{"formula": "atomic hydrogen incorporated interstitially just below the (0001)-oriented Ru surface", "case": "H coverage 10.5 atoms/nm² (6 per cell), most weakly bound atom at its most stable site 2.15–4.3 Å below the surface, the rest staying adsorbed", "xc": "rev-vdW-DF2", "vibrational wavenumber of H in the frozen host (lowest of its three modes) [cm-1]": 868, "middle of three vibrational eigenfrequencies with only the H atom free to move [cm-1]": 958, "ν_max(H) (highest of 3 modes, fixed host) [cm-1]": 970}